First-principles data

- LaRuO4F in C2/m: r2SCAN meta-GGA bulk modulus 49 GPa
- strontium tantalum oxynitride in Cc: r2SCAN meta-GGA bulk modulus 156 GPa
- ordered Sr0.5Ca0.5S in R-3m: r²SCAN+rVV10 bulk modulus 58 GPa
- lithium cobalt(II) phosphate in Pnma: r²SCAN+U bulk modulus 103 GPa